DFT results

[LAK on r²SCAN geometries] amorphous GaZnO_x (Ga/Zn = 1/1), O atom (bonded to 2 Ga and 1 Zn; 3.02 Å from the defect) at an O vacancy holding two H (charge 0; as two H on metals; the missing O was bonded to 2 Ga and 1 Zn; nearest metals Ga at 1.7 Å, Ga at 2.0 Å, Zn at 2.4 Å, Zn at 3.0 Å and Zn at 3.3 Å) (remark: such values missed their lab check; a learned potential made the glass; the sign means little, as η is near 1): ¹⁷O QCC (C_Q) = -2.98 MHz
[LAK on r²SCAN geometries] amorphous GaZnO_x (Ga/Zn = 2/1), O atom (bonded to 1 Ga and 2 Zn at 1.80 to 1.93 Å), melt-quench model no. 3, without defects (remark: such values missed their lab check; a learned potential made the glass): ¹⁷O QCC (C_Q) = 5.15 MHz
[DFT (r2SCAN)] amorphous InGaZnO_x (In/Ga/Zn molar ratio 1/3/2), O atom (bonded to 3 Ga; 2.86 Å from the defect) at interstitial H (charge +1; as a hydroxyl; nearest metals Ga at 2.4 Å, In at 2.5 Å, In at 2.5 Å, Zn at 2.7 Å and Ga at 2.9 Å) (remark: such values missed their lab check; a learned potential made the glass): ¹⁷O QCC (C_Q) = 5.85 MHz, electric field gradient asymmetry parameter = 0.23
[r²SCAN with semicore states] amorphous In-Ga oxide (In:Ga = 1:2), O atom (bonded to 2 In and 1 Ga at 1.82 to 2.17 Å), defect-free, quenched sample 5 (remark: such values missed their lab check; a learned potential made the glass): ¹⁷O QCC (C_Q) = 5.46 MHz
[LAK on r²SCAN geometries] amorphous InGaZnO_x (In/Ga/Zn molar ratio 1/2/1), O atom (bonded to 2 In and 1 Ga at 1.81 to 2.12 Å), melt-quench model no. 5, without defects (remark: such values missed their lab check; a learned potential made the glass): ¹⁷O QCC (C_Q) = 4.15 MHz
[r²SCAN with semicore states] amorphous InGaO_x (In/Ga = 1/5), O atom (bonded to 3 Ga at 1.84 to 1.89 Å) (the higher in coupling of 2 such), melt-quench model no. 8, without defects (remark: such values missed their lab check; a learned potential made the glass): ¹⁷O QCC (C_Q) = 4.78 MHz
[LAK on r²SCAN geometries] amorphous In-Ga oxide (In:Ga = 2:1), O atom (bonded to 3 In; 3.51 Å from the defect) at interstitial H (charge -1; as a hydroxyl; nearest metals In at 2.5 Å, Ga at 2.6 Å, In at 2.6 Å, In at 2.7 Å and In at 3.3 Å) (remark: such values missed their lab check; a learned potential made the glass; metals trap two of the electrons, and in HSE06 such forms are almost never as stable as charge +1): ¹⁷O QCC (C_Q) = 4.00 MHz
[DFT (r2SCAN)] amorphous InZnO_x (In/Zn = 1/3), O atom (bonded to 1 In and 3 Zn; 3.15 Å from the defect) at interstitial H (charge +1; as a hydroxyl; nearest metals Zn at 2.3 Å, Zn at 2.4 Å, In at 2.7 Å, Zn at 2.9 Å and Zn at 3.2 Å) (remark: such values missed their lab check; a learned potential made the glass; includes a lasting rearrangement of the glass): ¹⁷O QCC (C_Q) = 2.08 MHz, electric field gradient asymmetry parameter = 0.69
[DFT (r2SCAN)] amorphous InGaZnO_x (In/Ga/Zn molar ratio 1/4/1), O atom (bonded to 1 Ga and 3 Zn; to 1 Ga and 2 Zn without the defect; 3.11 Å from the defect) at an O vacancy (charge +2; the missing O was bonded to 1 In, 1 Ga and 1 Zn; nearest metals Ga at 2.0 Å, Zn at 2.3 Å, In at 2.8 Å, Ga at 3.1 Å and Zn at 3.1 Å) (remark: such values missed their lab check; a learned potential made the glass; includes a lasting rearrangement of the glass): ¹⁷O QCC (C_Q) = -2.50 MHz, electric field gradient asymmetry parameter = 0.61
[r²SCAN with semicore states] amorphous InGaO_x (In/Ga = 1/1), O atom (bonded to 2 In and 1 Ga at 1.87 to 2.13 Å), melt-quench model no. 7, without defects (remark: such values missed their lab check; a learned potential made the glass): ¹⁷O QCC (C_Q) = 4.34 MHz
[r²SCAN with semicore states] amorphous InGaZnO_x (In/Ga/Zn molar ratio 3/2/1), O atom (bonded to 1 In, 1 Ga and 1 Zn at 1.83 to 2.15 Å) (the higher in coupling of 2 such), melt-quench model no. 7, without defects (remark: such values missed their lab check; a learned potential made the glass): ¹⁷O QCC (C_Q) = 5.88 MHz
[LAK on r²SCAN geometries] amorphous InGaZnO_x (In/Ga/Zn molar ratio 2/3/1), O atom (bonded to 1 In and 2 Ga; 2.79 Å from the defect) at an O vacancy holding one H (charge -1; as H on metal; the missing O was bonded to 1 In, 1 Ga and 1 Zn; nearest metals In at 1.8 Å, Zn at 2.1 Å, Ga at 2.3 Å, In at 3.2 Å and In at 3.3 Å) (remark: such values missed their lab check; a learned potential made the glass; it may ionize in a larger cell; metals trap two of the electrons, and in HSE06 such forms are almost never as stable as charge +1; includes a lasting rearrangement of the glass): ¹⁷O QCC (C_Q) = 5.11 MHz
[r²SCAN with semicore states] amorphous InGaO_x (In/Ga = 3/1), O atom (bonded to 1 In and 2 Ga at 1.81 to 2.20 Å), melt-quench model no. 5, without defects (remark: such values missed their lab check; a learned potential made the glass): ¹⁷O QCC (C_Q) = 5.50 MHz
[HSE06 on r²SCAN geometries] amorphous InGaZnO_x (In/Ga/Zn molar ratio 1/1/2), O atom (bonded to 2 In, 1 Ga and 1 Zn; 2.93 Å from the defect) at an O vacancy (charge +2; the missing O was bonded to 2 In and 2 Zn; nearest metals Zn at 2.3 Å, In at 2.3 Å, In at 2.3 Å, Zn at 2.8 Å and Zn at 3.2 Å) (remark: such values missed their lab check; a learned potential made the glass): ¹⁷O QCC (C_Q) = -2.11 MHz
[LAK on r²SCAN geometries] amorphous GaZnO_x (Ga/Zn = 5/1), O atom (bonded to 3 Ga at 1.90 to 1.96 Å), melt-quench model no. 3, without defects (remark: such values missed their lab check; a learned potential made the glass): ¹⁷O QCC (C_Q) = -4.56 MHz
[DFT (r2SCAN)] amorphous In-Ga-Zn oxide (In:Ga:Zn = 1:3:6), O atom (bonded to 1 In and 2 Zn; to 1 Ga and 2 Zn without the defect; 2.16 Å from the defect) at an O vacancy holding one H (charge -1; as H on metal; the missing O was bonded to 1 Ga and 3 Zn; nearest metals Ga at 1.8 Å, Zn at 2.0 Å, Zn at 2.0 Å, Zn at 2.6 Å and In at 3.3 Å) (remark: such values missed their lab check; a learned potential made the glass; it may ionize in a larger cell; metals trap two of the electrons, and in HSE06 such forms are almost never as stable as charge +1): ¹⁷O QCC (C_Q) = 3.79 MHz, electric field gradient asymmetry parameter = 0.66